Simulation summary

r2SCAN with semicore states gives an In atom (bonded to 5 O at 2.03 to 2.40 Å) in low-density amorphous InGaZnO4 (5.53 g/cm³) (pristine, quenched model 1) (remark: such values missed their lab check, which had only other elements; a learned potential made the glass; the sign means little, as η is near 1) a ¹¹⁵In C_Q of 284 MHz. HSE06 on r2SCAN geometries gives an In atom (bonded to 6 O at 2.13 to 2.35 Å) in amorphous mixed oxide of indium, gallium and zinc in the atomic proportions 3:1:2 (pristine, quenched model 2) (remark: such values missed their lab check, which had only other elements; a learned potential made the glass) a ¹¹⁵In C_Q of -153 MHz. DFT-r2SCAN gives an In atom (bonded to 6 O; 2.88 Å from the defect) at interstitial H (charge -1; as a hydroxyl; nearest metals Zn at 2.5 Å, Zn at 2.6 Å, In at 2.7 Å, In at 2.9 Å and Zn at 2.9 Å) in amorphous mixed oxide of indium, gallium and zinc in the atomic proportions 2:1:3 (remark: such values missed their lab check, which had only other elements; a learned potential made the glass; it may ionize in a larger cell; metals trap two of the electrons, and in HSE06 such forms are almost never as stable as charge +1) a ¹¹⁵In C_Q of 118 MHz and an electric field gradient asymmetry parameter of 0.49. HSE06 on r2SCAN geometries gives an In atom (bonded to 5 O; 2.83 Å from the defect) at an O vacancy holding one H (charge -1; as H on metal; the missing O was bonded to 2 In and 1 Ga; nearest metals Ga at 2.0 Å, In at 2.7 Å, In at 3.0 Å, In at 3.1 Å and In at 3.4 Å) in amorphous mixed oxide of indium, gallium and zinc in the atomic proportions 10:1:1 (remark: such values missed their lab check, which had only other elements; a learned potential made the glass; it may ionize in a larger cell; metals trap two of the electrons, and in HSE06 such forms are almost never as stable as charge +1; includes a lasting rearrangement of the glass) a ¹¹⁵In C_Q of -194 MHz. DFT-r2SCAN predicts that an In atom (bonded to 5 O; 3.38 Å from the defect) at an O vacancy (charge +2; the missing O was bonded to 3 In and 1 Zn; nearest metals Zn at 1.9 Å, In at 2.1 Å, In at 2.4 Å, In at 2.9 Å and In at 3.3 Å) in amorphous indium zinc oxide with an atomic In:Zn ratio of 2:1 (remark: such values missed their lab check, which had only other elements; a learned potential made the glass; includes a lasting rearrangement of the glass) has a ¹¹⁵In C_Q of -197 MHz and an electric field gradient asymmetry parameter of 0.06. DFT-r2SCAN predicts that an In atom (bonded to 6 O; 3.89 Å from the defect) at an O vacancy (charge 0; the missing O was bonded to 2 In and 2 Zn; nearest metals Zn at 1.6 Å, In at 2.0 Å, Zn at 2.2 Å, In at 2.6 Å and Zn at 2.7 Å) in amorphous In-Zn oxide (In:Zn = 1:3) (remark: such values missed their lab check, which had only other elements; a learned potential made the glass; it may ionize in a larger cell) has a ¹¹⁵In C_Q of 102 MHz and an electric field gradient asymmetry parameter of 0.47. DFT-r2SCAN gives an In atom (bonded to 5 O; 3.16 Å from the defect) at interstitial H (charge +1; as a hydroxyl; nearest metals Zn at 2.4 Å, In at 2.5 Å, Zn at 2.6 Å, In at 2.7 Å and Zn at 2.7 Å) in amorphous indium zinc oxide with an atomic In:Zn ratio of 1:1 (remark: such values missed their lab check, which had only other elements; a learned potential made the glass; includes a lasting rearrangement of the glass) a ¹¹⁵In C_Q of -315 MHz and an electric field gradient asymmetry parameter of 0.36. HSE06 on r2SCAN geometries predicts that an In atom (bonded to 6 O at 2.06 to 2.35 Å) in amorphous In-Ga oxide (In:Ga = 2:1) (defect-free, quenched sample 2) (remark: such values missed their lab check, which had only other elements; a learned potential made the glass) has a ¹¹⁵In C_Q of 116 MHz. DFT-r2SCAN predicts that an In atom (bonded to 6 O at 2.13 to 2.35 Å) in amorphous mixed oxide of indium, gallium and zinc in the atomic proportions 2:2:1 (pristine, quenched model 3) (remark: such values missed their lab check, which had only other elements; a learned potential made the glass) has a ¹¹⁵In C_Q of 138 MHz and an electric field gradient asymmetry parameter of 0.30. HSE06 on r2SCAN geometries predicts that an In atom (bonded to 4 O; to 5 O without the defect; 1.59 Å from the defect) at an O vacancy holding one H (charge -1; as H on metal; the missing O was bonded to 1 In, 1 Ga and 2 Zn; nearest metals Zn at 1.6 Å, In at 1.6 Å, Zn at 2.1 Å, Zn at 2.4 Å and Ga at 2.9 Å) in amorphous mixed oxide of indium, gallium and zinc in the atomic proportions 1:1:4 (remark: such values missed their lab check, which had only other elements; a learned potential made the glass; it may ionize in a larger cell; metals trap two of the electrons, and in HSE06 such forms are almost never as stable as charge +1; the sign means little, as η is near 1) has a ¹¹⁵In C_Q of 220 MHz. DFT-r2SCAN gives an In atom (bonded to 5 O; 3.05 Å from the defect) at an O vacancy (charge 0; the missing O was bonded to 2 In and 1 Ga; nearest metals In at 1.7 Å, In at 1.8 Å, Ga at 2.4 Å, In at 3.0 Å and Ga at 3.4 Å) in amorphous mixed oxide of indium, gallium and zinc in the atomic proportions 3:2:1 (remark: such values missed their lab check, which had only other elements; a learned potential made the glass) a ¹¹⁵In C_Q of 233 MHz and an electric field gradient asymmetry parameter of 0.74. DFT-r2SCAN gives an In atom (bonded to 6 O; 3.89 Å from the defect) at an O vacancy (charge 0; the missing O was bonded to 2 In and 1 Ga; nearest metals Ga at 1.6 Å, In at 1.7 Å, In at 2.2 Å, Zn at 3.8 Å and In at 3.9 Å) in amorphous mixed oxide of indium, gallium and zinc in the atomic proportions 2:1:1 (remark: such values missed their lab check, which had only other elements; a learned potential made the glass) a ¹¹⁵In C_Q of 161 MHz and an electric field gradient asymmetry parameter of 0.66.